{"formula": "SrLa7", "sg": "Immm", "case": "(100) surface, 9.2 Å film", "xc": "vdW-DF2", "WF [eV]": 1.95}